Calculated properties

| crystal | symmetry | method | result |
|---|---|---|---|
| CaScCu₂Ge₂ | P3̄m1, trigonal | GGA-PBEsol | basal-plane ρλ 17.46 10⁻¹⁶ Ω m²; bulk resistivity × MFP, c direction 24.09 10⁻¹⁶ Ω m²; isotropic Poisson ratio (VRH) 0.231; isotropic aggregate VP 5.148 km/s; aggregate shear-wave velocity VS 3.044 km/s; θD from the mean sound velocity 385.0 K |
| ZrVMo | P3m1 | r²SCAN | basal-plane ρλ 10.15 10⁻¹⁶ Ω m²; bulk resistivity × MFP, c direction 6.193 10⁻¹⁶ Ω m² |